DFT results

the Σ83 (119)[1-10] symmetric tilt grain boundary in rock-salt TaC by DFT (PBEsol) (remark: not checked against measurements) => work of separation 2.40 J m-2
an O vacancy in amorphous In-Ga oxide (In:Ga = 1:1), Fermi level at the conduction band minimum, against ½O2 by HSE06 (relaxed in HSE06) (remark: a learned potential made the glass; not checked against measurements) => σ over samples of min E_f + Em (long-range), charge +2 0.24 eV
gaseous BFI2, name: fluorodiiodoborane by CCSD(T)//ωB97X-D3(BJ) => VIE 9.71 eV
transition state of the gas-phase ligand metathesis of Co(CH₂CHCH₂)(CO)₃ with Si₂H₆ yielding CoH(CO)₃ and CH₂CHCH₂SiH₂SiH₃, singlet PES by ωB97X-D3(BJ) (remark: a structure keeps a stray imaginary mode) => forming Si–C bond length 2.09 angstrom, Mayer bond order of the forming Si-C bond 0.68
Al in Fm3̄m, tensile loading in the [110] direction, uniaxial stress state by DFT (r2SCAN) => ΔV/V0 at 1% tensile strain 0.4 %, ΔV/V0 at 2.5% tensile strain 1.1 %, ΔV/V0 at 5% tensile strain 2.2 %, ΔV/V0 at 7.5% tensile strain 3.1 %, ΔV/V0 at 10% tensile strain 3.9 %, ΔV/V0 at 12.5% tensile strain 4.5 %
reaction Ir(cyclo[CCH2CH2CHCHCH2CH2CH])(MeCp)* → Ir(MeCp)* + cyclo[CCH2CH2CHCHCH2CH2CH]* on Ir(211) by rev-vdW-DF2 (remark: this method missed its lab check) => forward activation barrier from the adsorbed reactant 0.05 eV
alpha-Al₂O₃ in R3̄c, Mo(Al) defect, defect conc. 1E20/cm³, zero charge, 3 unpaired e⁻, directional avg. by r²SCAN + T-matrix and Boltzmann transport (remark: this method missed its lab check; leaves out scattering by the defect's spin or reorientation) => lattice contribution to the thermal conductivity at 200 K 50.7 W/(m·K), lattice contribution to the thermal conductivity at 400 K 22.4 W/(m·K), lattice contribution to the thermal conductivity at 600 K 15.2 W/(m·K)
AlN(0001) with θ(NH₂) = 0.75 and θ(NH₃) = 0.25 per top-layer Al atom, reaction N-H* + Ru(cymene)(chd) → N-Ru(cymene)(chd·H)* (Ru(cymene)(chd) = (1,3-cyclohexadiene)(p-cymene)ruthenium), supercell area 1.00 nm², p_gas = 10 Pa by transition-state theory on optB88-vdW//r²SCAN+rVV10 (remark: r2SCAN+rVV10 missed its lab check on sticking probabilities; a higher saddle may lie on the way; a lower path may exist; crowded by its periodic images; includes a surface proton's move; the polar slab has an unscreened field) => log10(k_rev/s⁻¹) at 250 °C 5.3
clean (100) surface of Si₀.₅Ge₀.₅ with a p(2×2) arrangement of buckled dimers, recoil ejection of Ge from the surface, kick 25° from the outward normal at a random open azimuth to the Ge atom, which has 2 Ge-Ge and 1 Ge-Si bonds to the surface and is outermost, 1.22 nm² cell at 0 K, one trajectory after a recoil of 6.7 eV by r²SCAN molecular dynamics => outward z-displacement of Ge at time 13.9 fs 0.52 angstrom, outward z-displacement of Ge at time 28.49 fs 1.00 angstrom, outward z-displacement of Ge at time 49.69 fs 1.55 angstrom, outward z-displacement of Ge at time 76.74 fs 2.06 angstrom, outward z-displacement of Ge at time 108.53 fs 2.50 angstrom, outward z-displacement of Ge at time 160.21 fs 3.01 angstrom
Co(acac)2 adsorbed on Co/Si-terminated CoSi(100), acac: acetylacetonate by rev-vdW-DF2 (remark: this method missed its lab check) => ΔE_ads (negative for stable adsorption) -2.90 eV, reaction energy to form it from solid cobalt and gaseous CH₄, H₂O and H₂ 8.48 eV
gaseous InMe2(OMe), name: methoxodimethylindium by ωB97X-D3(BJ) => E_ZPE 3.062 eV
polar orthorhombic (Pca21) HfO2 with Ti on 12.5% of the cation sites, stress-free, one quasi-random Hf28Ti4O64 cell, uniform polarization reversal with the polar and spacer layers swapping roles by DFT (PBEsol) (remark: not checked against measurements) => switching barrier Eb 52.8 meV per formula unit, end-point energy difference of the switching path (final minus initial) at fixed dopant arrangement -0.3 meV per formula unit, spontaneous polarisation along c, taken as half the switched charge 54.7 μC cm⁻²
the gas-phase reaction Ir(thd)(CO)2 → Ir(thd)(CO) + CO, thd: 2,2,6,6-tetramethyl-3,5-heptanedionato by PBE0-D3(BJ) (remark: not checked against measurements) => enthalpy of bond dissociation at 298 K 302.9 kJ mol⁻¹, entropy of reaction at 298 K and 1 bar 165 J/(mol K)
a-InGaZnO (In:Ga:Zn = 1:4:1), O atom (bonded to 1 Ga and 2 Zn at 1.82 to 2.02 Å), quenched structure 2, no defects by HSE06 on r²SCAN geometries (remark: such values missed their lab check; a learned potential made the glass) => ¹⁷O quadrupole coupling constant (C_Q) 4.53 MHz
adsorbed WCl₆ on Si-terminated tetragonal WSi₂(112) by rev-vdW-DF2 (remark: this method missed its lab check on binding energies; some starts fell apart, so it may be short-lived) => Gibbs free energy change on adsorption (harmonic) at 200 °C and 10 Pa -1.05 eV, Gibbs free energy change on adsorption (harmonic) at 300 °C and 10 Pa -0.82 eV, Gibbs free energy change on adsorption (harmonic) at 400 °C and 10 Pa -0.58 eV
ScBr₃ on Al/Sc-terminated Al₃Sc(111) by optB88-vdW//rev-vdW-DF2 (remark: the same calculation in rev-vdW-DF2 missed its lab check) => ΔE_ads (negative for stable adsorption) -3.29 eV, formation energy E_f with respect to solid scandium and gaseous HBr and H₂ -7.87 eV
amorphous InGaZnO4 of low density (4.75 g/cm³), In atom (bonded to 5 O; 3.98 Å from the defect) at an O vacancy holding two H (charge +2; as one H on metal and a hydroxyl; the missing O was bonded to 1 In, 1 Ga and 1 Zn; nearest metals Ga at 1.8 Å, In at 2.1 Å, Zn at 2.6 Å, Ga at 3.1 Å and Zn at 3.8 Å) by LAK on r²SCAN geometries (remark: such values missed their lab check, which had only other elements; a learned potential made the glass) => ¹¹⁵In quadrupolar coupling constant C_Q 418 MHz
CH2CH2OH adsorbed on Rh(111) by RPBE//rev-vdW-DF2 (remark: the same calculation in rev-vdW-DF2 missed its lab check) => formation energy taking CH₄(g), H₂O(g) and H₂(g) as reference states 2.63 eV
O + SiH₃N(CH₃)₂ → OH + SiH₂N(CH₃)₂ (abstraction, gas phase) by ωB97M-V//ωB97X-D3(BJ) => ΔHr(T = 298 K) -55.0 kJ mol⁻¹, ΔG of reaction at 100 °C and 1 bar -63.6 kJ mol⁻¹, ΔG of reaction at 200 °C and 1 bar -66.2 kJ mol⁻¹, ΔG of reaction at 300 °C and 1 bar -68.8 kJ mol⁻¹, ΔG of reaction at 400 °C and 1 bar -71.4 kJ mol⁻¹
rutile GeO₂ in P4₂/mnm, Al(Ge) defect, charge 0, spin 1/2, about Cs symmetry, nucleus: Al with 6 O at 1.83 to 1.97 Å, part of the defect, 1.97 Å from the atom with the most spin by PBEsol on HSE06 geometries (remark: the isotropic part lacks core polarization) => a_iso(²⁷Al) -9.32 MHz, axial part b of the aluminum-27 hyperfine interaction (A∥ = A_iso + 2b) 0.32 MHz
one He atom on free-standing pristine monolayer InSe by RPBE-D3(0) on r²SCAN+rVV10 geometries (remark: r2SCAN+rVV10 missed its lab check on the few such cases measured; partly strain, at r2SCAN+rVV10's lattice constant) => energy of the penetration transition state with respect to the free gas 1.44 eV, Ea for membrane permeation (from the physisorbed state) 1.45 eV, overall permeation barrier measured from the well inside the opening 0.84 eV
clean Ru(0001) surface, bis(ethylcyclopentadienyl)ruthenium adsorbed on a full inhibitor layer of benzotriazole (bound by benzotriazole → C6H5N3*; 1.9 per nm²), supercell area 1.57 nm², p_gas = 10 Pa by transition-state theory on optB88-vdW//r²SCAN+rVV10 (remark: not checked against measurements; with estimated vibrations) => log₁₀ of the equilibrium fractional surface coverage of the undissociated molecule at 250 °C, reactions excluded -3.5
reaction 2 Co(acac)2(g) + 9 Al(CH3)3(g) → Co2Al9(s) + 5/6 CH3CHCH2(g) + 21/2 C2H4(g) + 8 CO(g) + 31/2 CH4(g), acac: acetylacetonate by r²SCAN+rVV10//rev-vdW-DF2 (remark: this method missed its lab check, putting depositions too far uphill) => electronic reaction energy ΔEr 7.20 eV, ΔG at 200 °C with each gas at 1 bar -7.38 eV, ΔG at 300 °C with each gas at 1 bar -10.21 eV, ΔG at 400 °C with each gas at 1 bar -12.97 eV
(0001) face of beta-Si₃N₄ carrying 6.0 silicon-hydrogen bonds and 6.0 NH groups per square nanometre, reaction BuSH → SBu* + H* (by S-H scission, opening one of the surface's Si-N bonds; BuSH = butanethiol), 1.50 nm² surface unit cell by r²SCAN+rVV10 => d_H-N (new bond, product state) 1.01 angstrom, d_S-Si (new bond, product state) 2.19 angstrom
polar orthorhombic (Pca21) HfO2 with N on 3.12% of the anion sites and compensating vacancies on 1.56% of the O sites, (111) film at +2% biaxial strain, Hf32O61N2 cell, single domain, axis 1 the long one and 3 along the polarization as counted from fluorite by r²SCAN+rVV10 (remark: not checked against measurements) => piezoelectric coefficient e33 -1.19 C/m2, piezoelectric coefficient e31 -2.27 C/m2, piezoelectric coefficient e32 -1.51 C/m2, piezoelectric coefficient e15 -0.40 C/m2, piezoelectric coefficient e24 0.57 C/m2
amorphous gallium zinc oxide with an atomic Ga:Zn ratio of 1:5, Zn atom (neighbours O at 1.91, 1.92 and 1.97 Å; nearest metal Ga at 2.76 Å; 1.77 Å from the defect) at an O vacancy (charge +1; the missing O was bonded to 2 Ga and 1 Zn; nearest metals Ga at 1.6 Å, Zn at 1.8 Å, Ga at 2.1 Å, Zn at 3.4 Å and Zn at 3.4 Å) by DFT (r2SCAN) (remark: a learned potential made the glass; this form is never the stable one in HSE06) => s-projected atomic spin population (PAW sphere) 0.012 electrons, p-orbital spin population in the atom's PAW sphere 0.038 electrons, spin-up minus spin-down d occupation in the atom's PAW sphere 0.029 electrons
gas-phase reaction ZnMe2 → ZnMe + Me by PBE0-D3(BJ) (remark: the same calculation in ωB97M-V missed its lab check) => enthalpy of bond dissociation at 298 K 298.2 kJ mol⁻¹, entropy of reaction at 298 K and 1 bar 145 J/(mol K)
an O vacancy near the interface of SiO2 on 4H-SiC(1-100), 3.2 Å into the amorphous SiO2 from interface 2, at a site bonded to 2 Si by hybrid DFT (HSE06) (remark: one site in one model; not converged with the cell's size; this method missed its lab check) => trap energy ET − EV for the +2/0 transition, with EV of 4H-SiC 0.12 eV, +2/0 transition level below the CBM of 4H-SiC 3.01 eV, trap energy ET − EV for the +2/0 transition, with respect to the a-SiO₂ valence band 2.54 eV, trap depth below the conduction band of amorphous SiO₂, +2/0 transition 4.94 eV
formation of the CH₂I⁺/Br⁻ ion pair in electron collisions with free CH₂BrI molecules by ωB97M-V//ωB97X-D3(BJ) (remark: not checked against measurements) => thermochemical reaction threshold ΔE(0 K) 7.82 eV
As₂Se₃ in C2/m, O(Se) defect, Wyckoff letter i, multiplicity 4, bonded to 3 As, mean bond length 2.64 Å by r²SCAN+rVV10 => Bader charge of the O atom in charge state 0 -1.12 e, Bader charge of the O atom in charge state -2 -1.13 e
a-InGaZnO (In:Ga:Zn = 1:3:2), O atom (bonded to 1 In and 2 Ga at 1.83 to 2.30 Å), quenched structure 3, no defects by DFT (r2SCAN) (remark: such values missed their lab check; a learned potential made the glass) => ¹⁷O quadrupole coupling constant (C_Q) -2.76 MHz, asymmetry parameter of the nuclear quadrupole interaction 0.64
pair of neutral B and Co atoms in vacuum, lowest electronic state found, head-on collision, vs. center-of-mass energy by scalar-relativistic LDA (remark: not checked against measurements) => minimum interatomic separation R_min in a collision at 1000 eV 0.3143 angstrom, minimum interatomic separation R_min in a collision at 3000 eV 0.1937 angstrom